1. strontium yttrium tantalate (Sr$_2$YTaO$_6$) (No. 14): DFT (r2SCAN) shear modulus 80 GPa, Young's modulus 203 GPa
2. potassium pentafluoroaluminate (K$_2$AlF$_5$) (No. 123): DFT (r2SCAN) hole self-trapping energy 1.73 eV, depth of the self-trapped hole's level 4.33 eV
3. LaZnSbO (No. 129): r2SCAN+rVV10 formation energy -1.96 eV per atom
4. zirconium silver mercury antimonide (Zr$_{15}$Ag$_2$Hg$_2$Sb) (No. 167): r2SCAN+rVV10 volume 21.4 Å³ per atom
5. rubidium scandium titanium sulfide (RbSc$_{13}$Ti$_6$S$_{32}$) (No. 2): r2SCAN+rVV10 density 2.85 g/cm³, energy above competing phases 45 meV/atom, cohesive energy 5.45 eV/atom
6. RaLaSiO$_2$N$_2$H (0 0 1) surface (No. 62): r2SCAN+rVV10 (remark: about 1.4 eV more on a face of like energy; the crystal distorts in a learned potential) semilocal ionisation energy 3.02 eV, semilocal electron affinity -0.24 eV
7. calcium metatantalate (CaTa$_2$O$_6$) (No. 60), hydrogen in an interstitial position (H$_{i}$): r2SCAN, against HSE06's band edges defect's donor level, below the conduction-band bottom 1.35 eV, defect's acceptor level, above the valence-band top 4.64 eV, defect's deepest level, from the nearer band edge 1.35 eV, formation energy of interstitial H⁺ at the valence-band top, from H2 gas -2.52 eV
8. BaTeS$_3$ (No. 11): r2SCAN+rVV10 density 4.20 g/cm³, energy above competing phases 13 meV/atom, cohesive energy 3.87 eV/atom
9. yttrium zirconium vanadium oxide (YZr$_2$VO$_8$) (No. 121): DFT (r2SCAN) bulk modulus 167 GPa
10. cesium thallium tungsten oxide (CsTlW$_2$O$_8$) (No. 147): r2SCAN+U bulk modulus 13 GPa
11. gold scandium selenide (AuScSe$_2$) (No. 166): r2SCAN+rVV10 volume 25.6 Å³ per atom
12. sodium magnesium niobium oxide (Na$_3$Mg$_2$NbO$_6$) (No. 182), neutral vacant niobium site (Va$_{Nb}$): DFT (r2SCAN) change of the net moment by a vacancy 5 μB